[DFT (LDA)] HfTi2Cu3 (P-3m1, No. 164): net magnetic moment = 0.26 μB/atom
[hybrid DFT (HSE06)] AlIn3Sn2S2 (C2, No. 5): formation energy = -0.29 eV/atom
[PBEsol0+SOC] Be2Si2PSb3 (C2, No. 5): volume = 21.7 Å³/atom
[DFT (PBEsol)] SrCa2Zn (P4/mmm): density of states within about 0.2 eV of the Fermi level = 0.980 states/eV per atom, mean Fermi velocity = 3.396 10⁵ m/s, Drude plasma energy (mean over directions) = 3.606 eV, Drude plasma energy (in the basal plane) = 3.507 eV, Drude plasma energy (along c) = 3.795 eV, resistivity times mean free path, ρλ (mean over directions) = 18.96 10⁻¹⁶ Ω m²